Simulation summary

When the (100) surface plane of scandium(III) selenide (Sc2Se3) (space group P21/m) (13.0 Å thin film) is calculated with MGGAC, the ionization potential is 7.1 eV.
When the (100) surface plane of orthorhombic LuGaO3 (5.5 Å thin film) is calculated with HSE, the ionization potential is 6.8 eV.
When the (001) surface of CrSbS3 (space group Pnma) (6.3 Å film) is calculated with r²SCAN, the ionization potential is 5.3 eV.
We ran r²SCAN on a slab cut parallel to the (11-20) plane of ZnSnSbBi (ca. 9 Å thick, in the ordered crystal's own setting, outermost Bi sites occupied by P) and found that its ionization potential is 4.7 eV.